excess hydrogen atom in a-Ti42Si8N50, in one simulation cell, at the energetically most favorable site, 2.06, 2.08, 2.16 and 2.27 Å from neighboring Ti atoms | DFT-r2SCAN (remark: a learned potential made the glass) | wavenumber of the lowest of three localised hydrogen modes in a rigid host 764 cm-1 | frozen-host H vibrational frequency ν_2 (second of three in ascending order) 814 cm-1 | wavenumber of the highest of three localised hydrogen modes in a rigid host 1101 cm-1